Computed values

HfTi3O8 (Pmmm, no. 47) | SevenNet-0 (machine-learned potential) | formation energy -3.16 eV/atom
ZrGe2N4 (R3m, no. 160) | DFT-PBEsol (remark: doubtful) | lattice constant c 15.13 Å
WReSe4 (P-6m2) | DFT-PBEsol | density of states within about 0.2 eV of the Fermi level 0.616 states/eV per atom | largest spin moment on one atom 0.000 μB
SnSi6C7 (R3m, no. 160) | PET-MAD-S 1.6+D3(BJ) (machine-learned potential) (remark: without LO-TO splitting) | highest zone-center phonon 929 cm-1